Calculated properties

CoAl2 (I4/mmm)
functional: DFT-PBEsol
volume: 14.7 A^3/atom

ScYO3 (P3m1)
functional: DFT (LDA)
remark: without LO-TO splitting
maximum zone-center phonon frequency (no LO-TO splitting): 571 cm-1